According to DFT (r2SCAN), a Ga atom (bonded to 4 O; 3.86 Å from the defect) at an O vacancy holding one H (charge -1; as H on metal; the missing O was bonded to 1 Ga and 2 Zn; nearest metals Ga at 1.8 Å, Zn at 2.1 Å, In at 2.5 Å, Zn at 3.0 Å and Zn at 3.4 Å) in glassy InGaZnO4 (remark: such values missed their lab check; a learned potential made the glass; metals trap two of the electrons, and in HSE06 such forms are almost never as stable as charge +1; includes a lasting rearrangement of the glass; the sign means little, as η is near 1) has a ⁷¹Ga quadrupolar coupling constant C_Q of -14.4 MHz and a η_Q of 0.99.